## Pd12P2H5 [Pmm2, #25]
r²SCAN results
crystal density: 9.79 g cm⁻³
energy relative to the most stable decomposition products: 44 meV atom⁻¹
energy of cohesion: 3.79 eV per atom
DOS at E_F: 0.36 per eV per atom

## Bi4InS7 (bismuth indium sulfide) [Cm, #8]
r2SCAN+rVV10 results
crystal density: 6.58 g cm⁻³
energy relative to the most stable decomposition products: 76 meV atom⁻¹
energy of cohesion: 3.30 eV per atom
DOS at E_F: 0.38 per eV per atom

## VMo3O11F [P1]
r2SCAN+U results
crystal density: 4.25 g cm⁻³
energy relative to the most stable decomposition products: 16 meV atom⁻¹

## RbErMgBr6 [P312]
r2SCAN+rVV10 results
crystal density: 3.97 g cm⁻³
energy relative to the most stable decomposition products: 20 meV atom⁻¹

## Mg2Zr6CN7 [Fm-3m, #225]
r²SCAN results
crystal density: 6.19 g cm⁻³
energy relative to the most stable decomposition products: -11 meV atom⁻¹
energy of cohesion: 6.62 eV per atom
DOS at E_F: 0.14 per eV per atom

## Nb-Mo-Al compound NbMo2Al [Cmmm, #65]
r²SCAN results
crystal density: 8.13 g cm⁻³
energy relative to the most stable decomposition products: 94 meV atom⁻¹
energy of cohesion: 5.51 eV per atom
DOS at E_F: 0.53 per eV per atom

## IrTe2 (iridium telluride) [Pnma, #62]
r²SCAN results
crystal density: 10.10 g cm⁻³
energy relative to the most stable decomposition products: 19 meV atom⁻¹
energy of cohesion: 4.21 eV per atom
DOS at E_F: 0.27 per eV per atom
measured: IrTe2 (P-3m1): density 10.3 g/cm³ (X-ray density)

## GaSbO4 [Cmmm]
r²SCAN results
crystal density: 6.56 g cm⁻³
energy relative to the most stable decomposition products: -99 meV atom⁻¹
energy of cohesion: 4.59 eV per atom
measured: GaSbO4 (tetragonal, P42/mnm): density 6.57 g/cm³ (powder, from lattice parameters, X-ray density)

## IrSn2 [Fm-3m]
r²SCAN results
crystal density: 11.06 g cm⁻³
energy relative to the most stable decomposition products: -45 meV atom⁻¹
energy of cohesion: 4.85 eV per atom
DOS at E_F: 0.40 per eV per atom

## Cs3RbSnO4 (cesium rubidium tin oxide) [P21/c, #14]
r²SCAN results
crystal density: 4.87 g cm⁻³
energy relative to the most stable decomposition products: -6 meV atom⁻¹
energy of cohesion: 3.56 eV per atom

## Zr7N6H2 [R-3m, #166]
r²SCAN results
crystal density: 7.01 g cm⁻³
energy relative to the most stable decomposition products: 8 meV atom⁻¹
energy of cohesion: 6.56 eV per atom
DOS at E_F: 0.29 per eV per atom

## AgHgAl2SbTe3 [Pmm2, #25]
r²SCAN results
crystal density: 5.72 g cm⁻³
energy relative to the most stable decomposition products: 42 meV atom⁻¹
energy of cohesion: 2.80 eV per atom

## MgGa2GeN4 [I-42m, #121]
r2SCAN+rVV10 results
crystal density: 5.28 g cm⁻³
energy relative to the most stable decomposition products: 23 meV atom⁻¹
energy of cohesion: 4.60 eV per atom

## CsFeAlH6 [C2/m], no spin
r2SCAN+rVV10 results
crystal density: 2.94 g cm⁻³
energy of cohesion: 2.83 eV per atom

## Sc2V11Ni3 [P4/mmm]
r²SCAN results
crystal density: 6.20 g cm⁻³
energy of cohesion: 4.72 eV per atom
DOS at E_F: 1.092 per eV per atom

## LiMo3N4 [R3m]
r²SCAN results
crystal density: 7.46 g cm⁻³
energy relative to the most stable decomposition products: 57 meV atom⁻¹
energy of cohesion: 5.37 eV per atom
DOS at E_F: 0.36 per eV per atom

## YCI [C2/m, #12]
r2SCAN+D4 results
crystal density: 5.07 g cm⁻³
energy relative to the most stable decomposition products: -13 meV atom⁻¹
DOS at E_F: 0.34 per eV per atom

## chalcopyrite LiInTe2
rev-vdW-DF2 results
crystal density: 4.67 g cm⁻³
energy relative to the most stable decomposition products: -24 meV atom⁻¹
measured: density 4.87 g/cm³ (tetragonal)

## MgTe (magnesium telluride) [P42/mnm, #136]
r2SCAN+rVV10 results
crystal density: 3.63 g cm⁻³
energy of cohesion: 3.15 eV per atom
measured: MgTe (phase not stated): cohesive energy 2.86 eV per atom (heats of formation); MgTe (wurtzite, P63mc): density 3.86 g/cm³ (calculated density)

## B2CN [Pmma, #51]
r²SCAN results
crystal density: 3.15 g cm⁻³
energy relative to the most stable decomposition products: 236 meV atom⁻¹
energy of cohesion: 6.69 eV per atom
DOS at E_F: 0.07 per eV per atom

## La2Si2O7 [C2/m, #12]
r²SCAN results
crystal density: 4.58 g cm⁻³
energy relative to the most stable decomposition products: 62 meV atom⁻¹
energy of cohesion: 6.80 eV per atom
measured: La2Si2O7 (monoclinic, P21/c): density 4.85 g/cm³

## zinc-blende CdS [F-43m, #216]
r²SCAN results
crystal density: 4.72 g cm⁻³
energy relative to the most stable decomposition products: -414 meV atom⁻¹
energy of cohesion: 2.82 eV per atom
measured: density 4.82 g/cm³ (cubic); CdS (P63mc): cohesive energy 2.84 eV per atom (heats of formation)

## GaGeSiP [R3m]
r²SCAN results
crystal density: 4.00 g cm⁻³
energy relative to the most stable decomposition products: 64 meV atom⁻¹
energy of cohesion: 3.89 eV per atom

## Na5C4S2 [P-3m1]
r²SCAN results
crystal density: 1.82 g cm⁻³
energy relative to the most stable decomposition products: 43 meV atom⁻¹
energy of cohesion: 4.45 eV per atom
DOS at E_F: 0.11 per eV per atom

## rock-salt CdTe [Fm-3m]
r2SCAN+rVV10 results
crystal density: 7.20 g cm⁻³
energy relative to the most stable decomposition products: 125 meV atom⁻¹
energy of cohesion: 2.29 eV per atom
DOS at E_F: 0.43 per eV per atom
measured: CdTe (ZnS type, F-43m): cohesive energy 99 kcal/mol (atomization enthalpy at 298 K, thermochemical cycle); CdTe (zinc blende, F-43m): density 5.8 g/cm³

## BiMgSiF9 [R3c, #161]
rev-vdW-DF2 results
crystal density: 4.55 g cm⁻³
energy relative to the most stable decomposition products: 43 meV atom⁻¹

## AlVO4 (aluminum vanadium oxide) [P-1, #2]
r2SCAN+U results
crystal density: 3.33 g cm⁻³
energy relative to the most stable decomposition products: -35 meV atom⁻¹

## AgScTe2 (silver scandium telluride) [P-3m1, #164]
r2SCAN+rVV10 results
crystal density: 6.51 g cm⁻³
energy relative to the most stable decomposition products: 4 meV atom⁻¹
energy of cohesion: 4.03 eV per atom

## LiY2O3 [Immm]
r²SCAN results
crystal density: 5.43 g cm⁻³
energy relative to the most stable decomposition products: 103 meV atom⁻¹
energy of cohesion: 6.18 eV per atom
DOS at E_F: 0.18 per eV per atom

## (B3P4H16)(BF4) [Cm]
r2SCAN+rVV10 results
crystal density: 1.47 g cm⁻³
energy relative to the most stable decomposition products: 2 meV atom⁻¹
energy of cohesion: 3.57 eV per atom

## BiInO3 [R3c]
r²SCAN results
crystal density: 8.52 g cm⁻³
energy of cohesion: 4.18 eV per atom

## MoRuGe (molybdenum ruthenium germanide) [F-43m, #216]
r²SCAN results
crystal density: 8.94 g cm⁻³
energy relative to the most stable decomposition products: 47 meV atom⁻¹
energy of cohesion: 5.41 eV per atom